## reaction Rh(hfac)(CO)2* + H* → Rh(CO)2* + Hhfac* on Rh(111), Hhfac: hexafluoroacetylacetone (enol), hfac: hexafluoroacetylacetonate
optB88-vdW//rev-vdW-DF2 results
remark: this method puts whole depositions too far uphill
reaction energy for separately adsorbed reactants and products: 0.29 eV